First-principles data

PBEsol gives Hf₄Zr₂GaSb₂ (Amm2, no. 38) a v_L (polycrystal) of 4.494 km s⁻¹, a S-wave velocity of the polycrystalline material of 2.487 km s⁻¹ and an elastic Debye temperature θ_D of 299.9 K. PBEsol gives MgLu₂Ni₉ (R3m, no. 160) a v_L (polycrystal) of 5.160 km s⁻¹, a S-wave velocity of the polycrystalline material of 2.735 km s⁻¹ and an elastic Debye temperature θ_D of 386.7 K.